Calculated properties

4H-silicon carbide, As replacing Si (As_Si), 4H structure, k site of the Si sublattice, defect charge +1, 1e20 defects per cm³, phonon-carrier scattering excluded, isotropic average by HSE06 (partly with r²SCAN force constants) + T-matrix and Boltzmann transport (remark: the same calculation in r2SCAN missed its lab check on dopants that give free carriers; the defect's scattering is probably a little low) => lattice thermal conductivity at 200 K 417 W/(m K), lattice thermal conductivity at 400 K 175 W/(m K), lattice thermal conductivity at 600 K 117 W/(m K)